Computed values

SevenNet-0 (machine-learned potential) run on γ-N3Nb4, N-site Cl (site 1 of 2), 1 in 15 finished: substitutional energy = 2.64 eV
GGA-PBEsol run on AlRu3SnY (space group P-6m2), Al-site Ga, 1 in 6 finished: substitutional energy = 0.15 eV
GGA-PBEsol run on GaO5SrW (space group C2/c), W-site Ta, 1 in 4 finished: substitutional energy = -3.09 eV
r2SCAN+rVV10 run on Ba3Bi2Na3Sb (space group P31m), Ba-site Lu, 1 in 9 finished: substitutional energy = 1.96 eV
GGA-PBEsol run on FeGa3Sc (space group Pm-3m), Ga-site Si (10-fold site), 1 in 18 finished: substitutional energy = -0.34 eV
PET-MAD-S 1.6 (machine-learned potential) run on epsilon-FeSi-type nickel monosilicide, Si-site Ge, 1 in 16 finished: substitutional energy = 0.69 eV
GGA-PBEsol run on HgZn3Se2Te2 (space group R3m), Fe substituting for Zn (site 2 of 3), 1 in 12 (remark: doubtful: it includes the strain energy of another functional's geometry) finished: substitutional energy = 1.65 eV
HSE06 run on As2In4NP (space group Pmm2), P-site Si, 1 in 4 (remark: doubtful: it includes the strain energy of another functional's geometry) finished: substitutional energy = 1.97 eV
BLYP+D3(BJ) run on Ga3In5Se4Te4 (space group P3m1), Se-site As (site 2 of 4), 1 in 12 (remark: doubtful: it includes the strain energy of another functional's geometry) finished: substitutional energy = 1.10 eV
r²SCAN run on MnMoV2 (space group Fm-3m), Mn-site Fe, 1 in 8 finished: substitutional energy = 0.17 eV
HSE06 run on O6TaTi2 (space group P4_2/mnm), O-site F (site 1 of 2), 1 in 24 (remark: doubtful: it includes the strain energy of another functional's geometry) finished: substitutional energy = -0.46 eV
HSE06 run on Sr6ZnIn (space group C2/m), K substituting for Sr (12-fold site), 1 in 24 finished: substitutional energy = 0.39 eV
r2SCAN+rVV10 run on AsRhS (space group Pca2_1), Rh-site Ni, 1 in 8 (remark: doubtful: it includes the strain energy of another functional's geometry) finished: substitutional energy = 1.45 eV
r²SCAN run on NiTi2W (space group Fm-3m), Ti-site Mo, 1 in 16 finished: substitutional energy = 0.47 eV
LDA run on NaCl-type gallium monotelluride, Ga-site Pb, 1 in 27 (remark: doubtful: it includes the strain energy of another functional's geometry) finished: substitutional energy = 0.35 eV
OFR2 run on CaY3Pt8 (space group P3m1), Ir substituting for Pt (site 2 of 4), 1 in 24 (remark: doubtful: it includes the strain energy of another functional's geometry) finished: substitutional energy = 0.62 eV
r²SCAN run on Ba3MgO (space group Pm-3m), Mg-site Sn, 1 in 8 finished: substitutional energy = -2.18 eV
GGA-PBEsol run on delta-AuSn (space group P6_3/mmc), Sn-site Mo, 1 in 16 (remark: doubtful) finished: substitutional energy = 3.46 eV
GGA-PBEsol run on VMoO5 (vanadyl molybdate) (space group P4/n), Mo-site K, 1 in 4 finished: substitutional energy = 3.95 eV
HSE06 run on Ba2Ir3O8 (space group C2/m), O-site N (site 2 of 3), 1 in 16 finished: substitutional energy = 2.66 eV
SG4 run on Ca3Ir2Si4 (space group C2/m), Ca-site Ta (8-fold site), 1 in 9 (remark: doubtful: it includes the strain energy of another functional's geometry) finished: substitutional energy = 1.81 eV
MS1 run on CuCrO2 (space group Cmcm), Pb substituting for Cu, 1 in 8 (remark: doubtful: it includes the strain energy of another functional's geometry) finished: substitutional energy = 1.50 eV
r2SCAN+SOC run on Zr5S8 (space group R-3m), Cl substituting for S (4-fold site), 1 in 32 (remark: doubtful: it includes the strain energy of another functional's geometry) finished: substitutional energy = 0.12 eV
r²SCAN run on ISY, S-site Cl in a sheet, 1 in 12 finished: substitutional energy = 1.08 eV
HSE06 run on AgCuInMg (space group F-43m), In-site Au, 1 in 8 (remark: doubtful: it includes the strain energy of another functional's geometry) finished: substitutional energy = -0.43 eV
PET-OMat-S (machine-learned potential) run on Na3AlF6 (space group P21/c), Pb substituting for Al, 1 in 4 finished: substitutional energy = 7.18 eV
PET-OMat-S (machine-learned potential) run on P2PrRu2 (space group I4/mmm), Pr-site Y, 1 in 5 finished: substitutional energy = -0.03 eV
SevenNet-l3i5 (machine-learned potential) run on Sc2S3 (discandium trisulfide), S-site Se (3-fold site) in a sheet, 1 in 21 finished: substitutional energy = 0.32 eV
PET-OMat-S (machine-learned potential) run on AlIn6PSb6 (space group P1), In-site Pb (site 3 of 3), 1 in 12 finished: substitutional energy = 0.70 eV
r²SCAN run on sudovikovite (platinum(IV) selenide), Pt-site Sb, 1 in 9 (remark: doubtful: it includes the strain energy of another functional's geometry) finished: substitutional energy = 0.95 eV
PET-OMAD-S (machine-learned potential) run on Ca5Ir3O12 (space group P-62m), Ca-site Pb (6-fold site), 1 in 10 finished: substitutional energy = 4.00 eV
HSE06 run on CdHg3SeTe3 (space group R3m), Se-site Sb, 1 in 4 (remark: doubtful: it includes the strain energy of another functional's geometry) finished: substitutional energy = 1.46 eV